First-principles data

ZrNi4Zn2Ge (P4/mmm)
functional: HSE06
bulk elastic modulus: 157 GPa

Ba3Ga4Ge2 (C2/m), (001) biaxial strain, ε = +1.5%
functional: r2SCAN
lattice strain perpendicular to the (001) planes: -0.711 %